DFT results

Crystal, Space group, Method, Result, expt.
LiCoPdF6, P-31c, GGA-PBE, density 4.59 g/cm^3; energy above the convex hull of competing phases 30 meV/atom; atomisation energy per atom 3.74 eV/atom; N(EF) 0.50 per eV per atom, -
OsB2, R-3m, r²SCAN, density 13.02 g/cm^3; atomisation energy per atom 6.98 eV/atom; N(EF) 0.375 per eV per atom, "OsB2 (orthorhombic, Pmmn): density = 12.83 g/cm³ (theoretical density)"
Fe3P (iron phosphide), "I-4, #82", r²SCAN, density 7.25 g/cm^3; energy above the convex hull of competing phases -25 meV/atom; atomisation energy per atom 4.61 eV/atom; N(EF) 0.49 per eV per atom, density = 7.11 g/cm³ (Fe3P type)
Na3Fe2S4 (sodium iron sulfide), "C2/c, #15", r²SCAN, density 2.76 g/cm^3; energy above the convex hull of competing phases -55 meV/atom; atomisation energy per atom 3.76 eV/atom, "Na3Fe2S4 (Pnma): density = 2.71 g/cm³ (X-ray density, X-ray diffraction)"
intermetallic Rb4Au5, "Pmmm, #47", r²SCAN, density 7.54 g/cm^3; energy above the convex hull of competing phases 24 meV/atom; atomisation energy per atom 2.54 eV/atom; N(EF) 0.21 per eV per atom, -
RbTlO2 (rubidium thallium oxide), "I-42d, #122", r²SCAN, density 6.66 g/cm^3; energy above the convex hull of competing phases 40 meV/atom; atomisation energy per atom 3.21 eV/atom, -
YFe4N4 (yttrium iron nitride), "I4/m, #87", r²SCAN, density 6.27 g/cm^3; energy above the convex hull of competing phases 86 meV/atom; atomisation energy per atom 5.12 eV/atom; N(EF) 0.20 per eV per atom, -
Gd2LaO3Cl3, "Pmmn, #59", GGA-PBE, density 6.05 g/cm^3; energy above the convex hull of competing phases 16 meV/atom; atomisation energy per atom 5.90 eV/atom, -